First-principles data

Al₂InN₆Sc₃ (P3m1) was studied in GW (G0W0@HSE06), where its calculated minimum vertical band gap equals 2.731 eV.